Calculations on AsLiNa2Se4 (space group I-4) with LDA yield a theoretical Eg^dir of 0.459 eV.
Calculations on cubic perovskite BaO3Ru with r²SCAN (remark: doubtful) yield a softest optical mode frequency at q = 0 (negative if unstable) of 143.0 1/cm.
With r²SCAN, we obtain for Ti2Pt2GaSb (space group I-42d) a cell volume per atom of 18.8 A^3/atom.
With r²SCAN, we obtain for ordered In0.8Ga0.2N (space group I-4) (remark: doubtful: two programs disagree under PBEsol) a formation energy from the elements of -0.18 eV atom⁻¹.
With PBEsol, we obtain for ordered Ge0.5Si3.5C (space group R3m) (under biaxial strain of -1% in the (0001) plane) a near-Fermi-level density of states (DOS, window half-width ≈ 0.2 eV) of 0.136 states/eV per atom, an E_strained − E_unstrained of 1.645 meV per atom and an average in-plane stress (σxx + σyy)/2 (tensile > 0) of -1.730 GPa.
Calculations on AuLaMgZn (space group Imm2) with LDA yield a near-Fermi-level density of states (DOS, window half-width ≈ 0.4 eV) of 0.557 states/eV per atom.
Calculations on Hf2ZrPt3Ni3Zn3 (space group Imm2) with PET-OMat-S (machine-learned potential) yield a highest Γ-point phonon frequency of the simulation cell of 199.5 1/cm.
With HSE06, we obtain for ordered Mg0.5Cd0.5Te0.5S0.5 (space group Pm) (shear strain of +5.4% between the [001] and [010] directions) a softest optical mode frequency at q = 0 (negative if unstable) of 28.76 1/cm.
Calculations on CdSe (space group R3m) with PBEsol (remark: without LO-TO splitting) yield a maximum zone-center phonon frequency (no LO-TO splitting) of 190 1/cm.
Calculations on AsHfRh (space group F-43m) (with the lattice vectors of TiRhAs) with DD-r2SCANH yield a theoretical Eg^dir of 1.844 eV.
With LDA, we obtain for IrMo2Ti (space group F-43m) a near-Fermi-level density of states (DOS, window half-width ≈ 0.2 eV) of 0.816 states/eV per atom and a mean Fermi velocity ⟨vF⟩ of 3.348 10⁵ m/s.
Calculations on Co5NbTi4 (space group P4/mmm) (at 1.5 GPa) with r²SCAN yield a net spin moment of 0.55 Bohr magnetons per atom.